DFT results

Q: What does HSE give for antisite Pb on the Nb sublattice in monoclinic Pb2NbO2(SeO3)2Cl [P2_1, monoclinic] (remark: further charges may be stable)?
A: The transition level above valence band (0/-1) is 0.73 eV and the transition level below conduction band (0/-1) is 2.86 eV.

Q: What does r²SCAN give for hole self-trapping in monoclinic Sr5Ti2N6 [C2/c, monoclinic]?
A: The trapping energy is 0.13 eV, the level above valence band is 0.60 eV and the distortion energy is 0.47 eV.